Computed values

r2SCAN gives V4Mo3Ru (Pmmm) a states at the Fermi level of 0.50 per eV per atom.
r2SCAN predicts that NbCuGa (I4/mmm) has a states at the Fermi level of 0.41 per eV per atom.
r2SCAN predicts that CaLaNi (Cmcm) has a states at the Fermi level of 0.85 per eV per atom.
r2SCAN predicts that Ba4Ni3CoS8 (Amm2) has a states at the Fermi level of 0.31 per eV per atom.
r2SCAN predicts that Ti3Al (trititanium aluminide) (Pm-3n) has a states at the Fermi level of 0.88 per eV per atom.
r2SCAN predicts that Ce2W2N5H (Amm2) has a states at the Fermi level of 0.62 per eV per atom.
r2SCAN predicts that Zn3Al2 (Fddd) has a states at the Fermi level of 0.25 per eV per atom.
r2SCAN predicts that Sr3Cu2Zn4 (P-6m2) has a states at the Fermi level of 0.61 per eV per atom.
r2SCAN gives SrCo2Ge2 (I4/mmm) a states at the Fermi level of 0.29 per eV per atom.
r2SCAN gives TiCrNi6 (P-6m2) a states at the Fermi level of 0.94 per eV per atom.
r2SCAN gives Mg2Ni3Sb (R-3m) a states at the Fermi level of 0.54 per eV per atom.
r2SCAN gives LaAg6Ga2 (P4/mmm) a states at the Fermi level of 0.40 per eV per atom.
r2SCAN predicts that Hf2Rh5Pt (Pbam) has a states at the Fermi level of 0.60 per eV per atom.
r2SCAN gives La3Rh2Si4 (C2/m) a states at the Fermi level of 0.63 per eV per atom.
r2SCAN predicts that W3B (Cmcm) has a states at the Fermi level of 0.49 per eV per atom.
r2SCAN predicts that Ti4SnC2P (P-6m2) has a states at the Fermi level of 0.29 per eV per atom.
r2SCAN predicts that BaIr2P2 (I4/mmm) has a states at the Fermi level of 0.49 per eV per atom.
r2SCAN gives LaZnGa2Al (I-4m2) a states at the Fermi level of 0.29 per eV per atom.
r2SCAN gives Pt4Si (I4/m) a states at the Fermi level of 0.47 per eV per atom.
r2SCAN gives Sc8PtAu2 (C2/m) a states at the Fermi level of 0.35 per eV per atom.
r2SCAN gives Hf3Zr3AlSb2 (P-62m) a states at the Fermi level of 0.27 per eV per atom.
r2SCAN predicts that Y3MgRhIr2Zn2 (Amm2) has a states at the Fermi level of 0.48 per eV per atom.
r2SCAN predicts that Hf4C2SbAs (P-6m2) has a states at the Fermi level of 0.55 per eV per atom.
r2SCAN predicts that Y2Ni12As7 (P-6) has a states at the Fermi level of 0.51 per eV per atom.